DFT results

compound & space group & functional & remark & result \\
\hline
triclinic Eu$_{3}$AuO$_{6}$ & P$\bar{1}$, triclinic & r²SCAN & - & net spin moment 1.80 μB per atom \\
monoclinic Ag$_{2}$Rh$_{2}$TiS$_{6}$ & C2/m, monoclinic & r²SCAN shifted to the HSE06 gap & - & n$_{∞}$ 3.51; optical permittivity ε$_{opt}$ 12.3; n at 589 nm 4.38; Δn(λ → ∞) 0.467; optical anisotropy Δn (589 nm) 1.102; optical absorption edge at 1 μm⁻¹ (direct transitions only) 1.68 eV \\
tetragonal MnCo$_{4}$ & I4/m, tetragonal & r²SCAN & elastically unstable & elastic tensor component C$_{16}$ -67.7 GPa \\
CsPuIrO6 & C2/m & r²SCAN & - & μ_0M_s 0.065 T; spin polarization P at the Fermi energy 46 % \\
hexagonal LiTaO$_{2}$ & P6$_{3}$/mmc, hexagonal & r²SCAN & - & formation energy from the elements -2.59 eV atom⁻¹ \\
trigonal Pa$_{2}$CmO$_{6}$ & P$\bar{3}$m1, trigonal & r²SCAN & - & distance between the nearest protactinium and oxygen atoms 2.18 Å; minimum Cm–O interatomic distance 2.43 Å \\
hexagonal La$_{3}$AuGeS$_{7}$ & P6$_{3}$, hexagonal & r²SCAN & - & average Bader charge of La 1.95 e; average Bader charge of Au 0.00 e; average Bader charge of Ge 1.44 e; average Bader charge of S -1.04 e \\
monoclinic Na$_{2}$InGaBr$_{4}$ & P2/m, monoclinic & r²SCAN+rVV10 shifted to the HSE06 gap & - & n$_{∞}$ 2.05; optical permittivity ε$_{opt}$ 4.20; n at 589 nm 2.15; Δn(λ → ∞) 0.063; optical anisotropy Δn (589 nm) 0.074; Abbe number 14 \\
trigonal CsNaPaCl$_{6}$ & P$\bar{3}$1c, trigonal & r²SCAN+rVV10 & - & abs(C$_{Q}$) for Na 0.139 MHz; highest ν$_{NQR}$(Na) 0.069 MHz; main component V$_{zz}$ of the EFG tensor at Cl 2.95 ×10²¹ V/m²; quadrupole asymmetry parameter for chlorine 0.44; abs(C$_{Q}$) for Cl 5.82 MHz; highest ν$_{NQR}$(Cl) 3.00 MHz \\
trigonal LaMg$_{5}$Sb$_{4}$ & P$\bar{3}$m1, trigonal & r²SCAN+rVV10 & - & worst-axis resistivity scaling figure of merit ρ$_{0}$ × λ 296 ×10⁻¹⁶ Ω m² \\
rhombohedral LiBiSeS & R3m, rhombohedral & r²SCAN & - & average volume per atom 22.9 Å³/atom \\
CeAgNSe & P4/nmm & r²SCAN shifted to the HSE06 gap & - & theoretical absorption onset relative to the band gap 0.07 eV; optical absorption edge at 10 μm⁻¹ (direct transitions only) 2.04 eV; α at 589 nm (direct transitions only) 12 per μm; η$_{max}$ of an ideal 0.5 μm thick solar cell (direct transitions only) 28.3 % \\